Simulation summary

- Y4HfZr2O12 (P-1): r²SCANh calculated band gap 5.73 eV
- Ga6Al2P3As5 (Pm), neutral As-on-Al antisite (site 1 of 2), 32-atom cell, from the pure elements: HSE (remark: doubtful: it includes the strain energy of another functional's geometry) formation energy 3.03 eV
- (010) HfZr2TiN4 surface (C2/m), 4.7 Å film: HSE density of states within about 0.2 eV of the Fermi level 0.436 states/eV per atom
- Mg6Ir2Rh, slab model of the (0001) surface, about 8 Å thick (on the ordered crystal's own axes), with In for the outermost Mg: HISS density of states within about 0.2 eV of the Fermi level 0.190 states/eV per atom